DFT results

1. insertion reaction TaF<sub>5</sub> + SiH<sub>2</sub> → Ta(SiH<sub>2</sub>F)F<sub>4</sub> in the gas phase: ωB97X-D3(BJ) Ta–F interatomic distance for the bond that reacts in the first reactant 1.85 Å, first-reactant Mayer bond order for the Ta–F bond that undergoes reaction 1.07, Hirshfeld atomic charge on tantalum in reactant 1 1.04 e